First-principles data

CaCd3F8 (Pm-3m) was studied in WC, where its alloy formation enthalpy from the Fm-3m parent compounds CaF2 and CdF2 equals 1.500 meV/atom.